Calculated properties

niobium trialuminide in I4/mmm, sulfur interstitial (S_i), most favorable position, S surrounded by 3 Al and 2 Nb atoms
functional: DFT (r2SCAN)
S Bader charge: -2.10 e
S Bader volume: 19.5 Å³

InAlP2 in P-4m2, substitutional rhodium impurity at the aluminum site (Rh_Al)
functional: r2SCAN with HSE06 band edges
remark: a charge may not be stable
maximum stable charge state: 2 e

aqueous [Hf(H3SiO4)2(H2O)6]²⁺ ion, dodecahedral, singlet, ligand bound by 2 O, protonated at O ×6; ligand, in any protonation state: silicate
functional: B3LYP-D4/C-PCM with no outer waters
minimum Hf–O_ligand bond length: 2.017 Å
longest bond from Hf to a ligand O atom: 2.022 Å
shortest hafnium–water bond length: 2.281 Å
Hf–H2O bond length (max): 2.349 Å

amorphous oxide of In and Ga in the atomic ratio 1:5, In atom (with a share of the trapped electrons; neighbours O at 2.14, 2.20 and 2.22 Å; nearest metal Ga at 2.70 Å; 2.21 Å from the defect) at an O vacancy holding one H (charge -1; as H on metal; the missing O was bonded to 1 In and 2 Ga; nearest metals Ga at 1.6 Å, Ga at 2.0 Å, In at 2.2 Å, Ga at 3.3 Å and Ga at 3.3 Å)
functional: LAK on r2SCAN geometries
remark: such values missed their lab check, which had only other elements; a learned potential made the glass; metals trap two of the electrons, and in HSE06 such forms are almost never as stable as charge +1
C_Q(¹¹⁵In): -383 MHz
EFG asymmetry parameter η: 0.33

niobium carbide in Fm-3m, substitutional lithium impurity at the niobium site (Li_Nb), Δμi ≤ 0 and vacancy E_f ≥ 0 as the only bounds on the rich limits, no limits from other compounds
functional: optB86b-vdW on r2SCAN geometries
remark: not checked against measurements; may not be converged with the cell's size
defect formation energy of dissolved Li, Nb-rich chemical potentials, bulk Li reference: 0.97 eV
defect formation energy of dissolved Li, C-rich chemical potentials, bulk Li reference: 0.84 eV

reaction Al(Me-amd)(CH3)* → Al(Me-amd)* + CH3* on Al-terminated NiAl(100), Me-amd: N,N'-dimethylacetamidinate
functional: RPBE//rev-vdW-DF2
remark: this method puts whole depositions too far uphill
energy of reaction with all species adsorbed separately: 0.14 eV

H-doped ZnO (P63mc, 1.39% of O sites substituted, 5.9×10²⁰ cm⁻³), periodically doped with neutral impurities, r2SCAN cell parameters from before doping, excluding SOC
functional: TASK on r2SCAN geometries
remark: the same calculation in HSE06 missed its lab check
calculated energy gap change due to doping, between the band edges of host character: 0.082 eV

alpha-alumina in R-3c, lanthanum–vacancy complex (La_Al–V_O), charge -1, spin 1/2, about C1 symmetry, nucleus: Al with 5 O at 1.82 to 2.06 Å, 2.76 Å from the atom with the most spin
functional: PBEsol on HSE06 geometries
aluminum-27 nuclear quadrupole coupling eQV_zz/h: -10.3 MHz
net unpaired spin inside the atomic Voronoi polyhedron: 0.273 electrons

NbH2F3···SiH3F product complex formed by gas-phase ligand exchange between NbHF4 and SiH4, multiplicity: singlet
functional: ωB97X-D3(BJ)
S − ΣS(free reactants) at 298 K, 1 bar: -113.5 J/(mol K)
sum of Hirshfeld charges on the atoms of the first reactant: -0.14 e

β-Si3N4(0001) with 6.0 NH2 and 6.0 NH per nm², band of the antisymmetric Si-O stretch of O bonded to C and Si (one mode per cell) at the reacting site after the step N-H* + SiPh(OMe)3 → N-SiPh(OMe)2* + MeOH, 1.5 nm² cell
functional: r2SCAN+rVV10
remark: the product may have lower forms
average length of the stretching bonds: 1.647 Å
Cartesian interatomic force constant along the bond: 22.7 eV/Å²
relative contribution of the named vibration to the band: 65 %

silicon, sulfur–tellurium complex (S_Si–Te_Si), charge +1, spin 1/2, about Cs symmetry, nucleus: S with 3 Si at 2.29 to 2.31 Å, part of the defect, 2.31 Å from the atom with the most spin
functional: PBEsol on HSE06 geometries
remark: probably depends on the cell's size; sensitive to the k-mesh
e²Qq/h of ³³S: 27.8 MHz
net unpaired spin inside the atomic Voronoi polyhedron: 0.029 electrons

MgF2(110), reaction Mg(CH3COO)* + F* → Mg vacancy + MgF(CH3COO)(g) at a top Mg atom (originally bonded to 5 F), 1.58 nm² cell
functional: HSE06-D3(BJ)//r2SCAN+rVV10
remark: not checked against measurements
desorption energy of the volatile etch product: 5.93 eV

amorphous oxide of Ga and Zn in the atomic ratio 1:5, O atom (bonded to 4 Zn; 3.16 Å from the defect) at an O vacancy (charge 0; the missing O was bonded to 5 Zn; nearest metals Zn at 1.9 Å, Zn at 2.0 Å, Zn at 2.1 Å, Zn at 2.4 Å and Zn at 2.6 Å)
functional: LAK on r2SCAN geometries
remark: such values missed their lab check; a learned potential made the glass
¹⁷O quadrupolar coupling constant C_Q: -2.79 MHz

4H-SiC:Mg (P63mc, [Mg] = 3.0×10²¹ cm⁻³, 6.25% of Si sites), periodic array of neutral dopants, site beside 4 C (quasi-cubic), at the undoped r2SCAN lattice, a competing form, moved to the site beside 4 C (hexagonal), site symmetry 3m
functional: DFT (r2SCAN)
remark: not checked against measurements
E_rel vs. the preferred configuration of 3m site symmetry: 0.08 eV
interatomic distance from Mg averaged over its first nearest neighbors (1NN): 2.080 Å
length of the shortest bond to magnesium: 2.063 Å
maximum Mg–ligand bond length: 2.086 Å
deviation of the magnesium position from the ideal site: 0.02 Å
magnetic moment per dopant atom: 1.99 Bohr magnetons

reaction Pt(CH3C(O)CHC(CH2)O)(acac)* → Pt(acac)* + CH3C(O)CHC(CH2)O* on Si-terminated PtSi(011) (axes b < a < c), acac: acetylacetonate
functional: harmonic transition-state theory on rev-vdW-DF2
remark: this method missed its lab check on barriers
base-10 logarithm of the forward reaction rate constant in s⁻¹ at 200 °C: 9.4
base-10 logarithm of the forward reaction rate constant in s⁻¹ at 300 °C: 10.1
base-10 logarithm of the forward reaction rate constant in s⁻¹ at 400 °C: 10.5
log10 of the backward rate constant in site⁻¹ s⁻¹ at 300 °C and unit coverages: 0.1

pristine Co(0001), recoil ejection of Co from the surface, 7.9 eV recoil of the topmost Co atom (9 Co-Co bonds to the surface) at 25° to the outward normal, random open azimuth, 0.63 nm² supercell, 0 K, one trajectory
functional: r2SCAN molecular dynamics
potential energy gain after 11.99 fs: 0.61 eV
potential energy gain after 23.29 fs: 1.30 eV
potential energy gain after 35.24 fs: 2.04 eV
potential energy gain after 48.07 fs: 2.86 eV
potential energy gain after 64.56 fs: 3.81 eV
potential energy gain after 80.36 fs: 4.53 eV